DFT results

At the r2SCAN level, the point defect Pt(Li) in ferroelectric LiNbO3 (remark: this charge state isn't settled) shows a QTAIM charge of the Pt atom with the defect in the +6 charge state of 2.06 e. At the rev-vdW-DF2 level, the band of the Si-H stretch of SiH2 bonded to two O (the lower in wavenumber of 2 such; one mode per cell) at the reacting site after the step O-H* + O-SiH2(NEt2)* → (O)2SiH2* + HNEt2 (earlier: SiH2(NEt2)2 binds at O-H and loses NEt2 as HNEt2) on amorphous InGaZnO4 surface model (OH coverage = 6.9 nm⁻²) (computational cell 1.2 nm² in area) (remark: such values missed their lab check in r2SCAN+rVV10; one small patch, and a learned potential made the glass; the product may have lower forms) shows a harmonic normal-mode frequency of 2043 1/cm.